Compound; Space group; System; Functional; Remark; Result
Au5Zn2; C2/c, monoclinic; (0 0 1) surface, film thickness 7.3 Å; PBEsol; -; surface energy γ 1.0 J/m^2
CdHg3Te4; I-42m, tetragonal; -; HSE06; -; "calculated widest band gap in the vicinity of the Fermi level 0.265 eV; calculated E_gap (HOMO-LUMO) 0.265 eV"
ScHfMo4; F-43m, cubic; neutral Sc vacancy defect (Vac_{Sc}), periodic cell with 24 atoms; r2SCAN-L; -; D(E) averaged from about 0.4 eV below to about 0.4 eV above EF 0.977 states/eV per atom
TaSe2; P-6m2; -; r2SCAN; -; D(E) averaged from about 0.4 eV below to about 0.4 eV above EF 0.637 states/eV per atom
CaMgY2; -; (110) thin film, slab thickness of about 8 Å, surface indexed in the ordered cell; EV93; -; D(E) averaged from about 0.2 eV below to about 0.2 eV above EF 1.415 states/eV per atom
Ba2SrB2O6; R-3m, rhombohedral; Ga-for-B substitution (Ga_{B}), site fraction 1/8; r2SCAN; -; "cell parameter a 5.594 Å; unit cell dimension c 18.67 Å; average of the 3 shortest interatomic distances from the doping site 1.752 Å; change in cell volume per atom 2.064 %"
CsCuZrSe3; Cmcm; neutral Zr-on-Cu antisite, 36-atom cell, from the pure elements; vdW-DF2; doubtful: it includes the strain energy of another functional's geometry; ΔEf 0.1 eV
In6AlSb7; I-4m2, tetragonal; neutral In vacancy defect (Vac_{In}) (site 2 of 3), 28-atom supercell, referenced to the pure elements; N12; doubtful: it includes the strain energy of another functional's geometry; ΔEf 2.5 eV
Hf4Rh3Zn; I4/mmm; (100) surface, 11.6 Å film; vdW-DF3-opt2; doubtful: it includes the strain energy of another functional's geometry; surface energy γ 1.8 J/m^2
Hf2PdCu2; P4/mbm, tetragonal; (1 0 0) surface, film thickness 13.6 Å; r2SCAN+D3(BJ)-ATM; -; E_vac − EF 3.8 eV
ZrTiVSe6; Cm, monoclinic; -; rVV10; -; K0 35 GPa
L12 TiPt3; -; Fe-for-Ti substitution (Fe_{Ti}), site fraction 1/8; PBEsol; doubtful; substitution energy 2.4 eV
Fe6CoGe; P4/mmm, tetragonal; neutral Fe vacancy defect (Vac_{Fe}) (site 1 of 3), 32-atom supercell, referenced to the pure elements; MACE-MPA-0 (machine-learned potential); -; ΔEf 1.3 eV
La5Ga2; C2/c, monoclinic; (0 0 1) surface, film thickness 8.7 Å; r2SCAN; doubtful: the cells may differ in a second way, such as a distortion that only some of them made, so their differences needn't come from the stated change; D(E) averaged from about 0.2 eV below to about 0.2 eV above EF 1.156 states/eV per atom
U3Si; I4/mcm; (101) surface, 7.3 Å film; r2SCAN; -; "mean nearest-neighbour (NN) spacing 2.692 Å; film thickness t from the outermost nuclear positions 4.987 Å; closest atom–atom distance 2.574 Å"
Ti4CrCN4; R-3m, rhombohedral; -; HSE06; -; maximum site-projected spin moment 2.469 Bohr magnetons
Nb14WFe; P4/mmm, tetragonal; neutral Nb vacancy defect (Vac_{Nb}) (site 1 of 5), periodic cell with 32 atoms; r2SCAN; -; "average outward movement of the atoms coordinating the defect site -0.119 Å; displacement d_max of the most displaced host atom 0.119 Å"
CaCu2In; Pmma; (001) surface, 21.5 Å film; HSE06; doubtful: it includes the strain energy of another functional's geometry; surface energy γ 0.7 J/m^2
SrY3In2; Pmc21, orthorhombic; (1 1 0) surface, film thickness 14.0 Å; PET-OMAD-S (machine-learned potential); -; surface energy γ 1.0 J/m^2
CrIr; P4/mmm; (101) surface, 4.3 Å film; HISS; -; E_vac − EF 5.1 eV
wollastonite-type calcium metagermanate; -; Fe-for-Ge substitution (Fe_{Ge}) (site 3 of 3), site fraction 1/6; PBEsol; -; "net spin magnetic moment per cell 4 Bohr magnetons; maximum site-projected spin moment 2.781 Bohr magnetons"
LaCuIn; P31m, trigonal; Zn-for-In substitution (Zn_{In}), site fraction 1/9; PBEsol; -; D(E) averaged from about 0.4 eV below to about 0.4 eV above EF 0.677 states/eV per atom
Hf4GePN2; P-6m2, hexagonal; (11-20) surface, film thickness 6.6 Å; r2SCAN; -; "mean nearest-neighbour (NN) spacing 2.276 Å; film thickness t from the outermost nuclear positions 5.470 Å; closest atom–atom distance 2.114 Å"
SrCa2In2Ge; Cmcm, orthorhombic; neutral In vacancy defect (Vac_{In}), periodic cell with 36 atoms; HISS; -; D(E) averaged from about 0.4 eV below to about 0.4 eV above EF 0.343 states/eV per atom